Simulation summary

GGA-PBEsol predicts that orthorhombic Cu5Rb3Se5 (space group C222_1, orthorhombic) has a volume per atom of 29.5 A^3/atom.
r2SCAN meta-GGA predicts that orthorhombic Sc2LuNdO6 (space group Ibca, orthorhombic) has a clamped-ion permittivity ε_∞ computed with the r2SCAN functional of 4.14.